Computed values

La3YSb3Bi (Immm); HSE06 (remark: doubtful: it includes the strain energy of another functional's geometry); mixing enthalpy with respect to I4/mmm La4Sb3Bi and I4/mmm Y4Sb3Bi: 18.72 meV/atom